r2SCAN ΔSCF on r2SCAN+rVV10 geometries predicts that a surface Zn atom (bonded to 3 O, and to F of the adsorbate; level with the adsorbate-free surface's top heavy atom; Zn-O 1.89 to 2.02 Å, Zn-adsorbate F 2.07 Å) beside reacted HF (split into F (on Zn) and H (on O)) on wurtzite (B4) ZnO with a bare (10-10) surface (coverage 0.75 per nm²) (remark: its lab check passed, but had no case like this; other products may be lower) has a Zn 2p3/2 binding energy shift relative to the substrate peak of 0.29 eV, a Zn 2p3/2 CLS in the initial-state approximation, relative to the substrate peak of -0.07 eV and a core-hole screening contribution to the Zn 2p3/2 BE shift relative to the substrate signal of 0.36 eV.